Calculated properties

Task: estimate the transition-state theory on optB88-vdW//r2SCAN+rVV10 result for the reaction O-H* + Ti(NMe2)4 → O-Ti(NMe2)3* + HNMe2 (Ti(NMe2)4 = tetrakis(dimethylamido)titanium) on amorphous SiO2 with 4.1 OH per 100 Å² of surface (1.45 nm² supercell, gas pressure 10 Pa) (remark: r2SCAN+rVV10 missed its lab check on sticking probabilities; a higher saddle may lie on the way; an unconfirmed saddle; one patch of a glass that a learned potential made; the saddle may be that of another motion; the slab has a lower form; with estimated vibrations).
Answer: log10(r_net / s⁻¹) per site at 150 °C, competing reactions neglected 4.2, log10(r_net / s⁻¹) per site at 250 °C, competing reactions neglected 4.2, log10(r_net / s⁻¹) per site at 350 °C, competing reactions neglected 4.1 and log10(r_net / s⁻¹) per site at 450 °C, competing reactions neglected 3.9

Task: estimate the transition-state theory on optB88-vdW//r2SCAN+rVV10 result for the reaction Ru(PhEt)(Et-chd) → Ru(PhEt)* + Et-chd (Ru(PhEt)(Et-chd) = (1-ethyl-1,4-cyclohexadiene)(ethylbenzene)ruthenium) at a full inhibitor layer of acetic acid (bound by AcOH + NH2* → C2H3O2* + NH3; 4.3 per nm²), less one molecule per cell, on amorphous Si3N4, surface groups: 4.3 NH2/nm² + 4.3 NH/nm² (1.16 nm² supercell, gas pressure 10 Pa) (remark: not checked against measurements; crowded by its periodic images; from a constrained structure, not a true saddle; its edge-sharing tetrahedra may be unusually reactive; one patch of a glass that a learned potential made; the separated products may be too high; the slab has a lower form; with estimated vibrations).
Answer: log10(r_net / s⁻¹) per site at 150 °C, competing reactions neglected -15.7, log10(r_net / s⁻¹) per site at 250 °C, competing reactions neglected -11.7 and log10(r_net / s⁻¹) per site at 350 °C, competing reactions neglected -9.0